Calculated properties

| Compound | Space group | Theory | Theoretical widest gap in the density of states around E_F [eV] | Theoretical HOMO-LUMO energy gap ΔE_HL [eV] |
|---|---|---|---|---|
| rhombohedral Ti2Pt2GeSi | R3m | DFT-LDA | 0.862 | 0.862 |